Simulation summary

r2SCAN+rVV10 gives RbLaSiS4 (Pnma) a distance to the next valence band of 0.00 eV. r2SCAN+rVV10 predicts that H5BNCl (Cmc21) has a distance to the next valence band of 0.45 eV. r2SCAN predicts that TlBi4F13 (I-4) has a distance to the next valence band of 0.79 eV. r2SCAN predicts that NaBi2SbO6 (R3) has a distance to the next valence band of 0.21 eV. r2SCAN+rVV10 predicts that CaI2·2H2O (C2/m) has a distance to the next valence band of 0.20 eV. r2SCAN+rVV10 gives Rb6SnBr8 (R-3) a distance to the next valence band of 0.78 eV. r2SCAN gives YCuW2O8 (P2/c) a distance to the next valence band of 0.15 eV. r2SCAN predicts that ye'elimite (tetracalcium trialuminate sulfate) (I-43m) has a distance to the next valence band of 0.17 eV. r2SCAN+rVV10 gives SrIn2As2 (P2/m) a distance to the next valence band of 0.08 eV. r2SCAN predicts that cryolite-type Na3ScCl6 has a distance to the next valence band of 0.00 eV. r2SCAN+rVV10 gives Sr5SnS6 (C2/m) a distance to the next valence band of 0.95 eV. r2SCAN+rVV10 gives CsScSiS4 (P2_1/m) a distance to the next valence band of 0.34 eV. r2SCAN predicts that BaHo2PdO5 (P4/mbm) has a distance to the next valence band of 0.00 eV. r2SCAN predicts that Pt2Ga2O7 (Fd-3m) has a distance to the next valence band of 0.00 eV. r2SCAN gives CsK2BO3 (Pmmn) a distance to the next valence band of 0.02 eV. r2SCAN+rVV10 gives C10H14B2Cl4N2O4Pd (P-1) a distance to the next valence band of 0.01 eV. r2SCAN+rVV10 predicts that SrAu2SiSe4 (I222) has a distance to the next valence band of 0.90 eV. r2SCAN predicts that SrAgAsO4 (Cmcm) has a distance to the next valence band of 0.00 eV. r2SCAN+rVV10 predicts that C18H10F8 (P-1) has a distance to the next valence band of 0.99 eV. r2SCAN+rVV10 gives Ra2HfS4 (I4/mmm) a distance to the next valence band of 0.00 eV. r2SCAN+rVV10 predicts that C2H7N7O3 (Fdd2) has a distance to the next valence band of 0.00 eV. r2SCAN gives ordered Ba1.5Sr0.5MgSi2O7 (Cm) a distance to the next valence band of 0.00 eV. r2SCAN+rVV10 gives SrCd2As2 (P-3m1) a distance to the next valence band of 0.00 eV. r2SCAN gives Sc2GeS4 (Pnma) a distance to the next valence band of 0.12 eV. r2SCAN+rVV10 predicts that RbAgZnSe2 (Cmme) has a distance to the next valence band of 0.39 eV. r2SCAN+rVV10 predicts that RbMg2TlBi2 (P4mm) has a distance to the next valence band of 0.38 eV. r2SCAN gives strontium hexafluorozirconate (SrZrF6) (Cmme) a distance to the next valence band of 0.00 eV. r2SCAN+rVV10 gives RbNa2SbS4 (I-42m) a distance to the next valence band of 0.00 eV. r2SCAN+rVV10 predicts that BaSrPI (R3m) has a distance to the next valence band of 0.00 eV. r2SCAN gives Y3AgSiSe7 (P6_3) a distance to the next valence band of 0.00 eV. r2SCAN+rVV10 predicts that RbLuSe2 (P63/mmc) has a distance to the next valence band of 0.00 eV. r2SCAN gives Sr2PdHfO6 (P2_1/c) a distance to the next valence band of 0.00 eV.